DFT results

crystal & case & functional & theoretical band gap [eV] & observed \\
\hline
bromellite (BeO) & (10-10) plane strained biaxially by +1.6% & RPBE & 7.4 & unstrained BeO (P63mc): band gap 10.5 eV (300 K, average over anisotropy) \\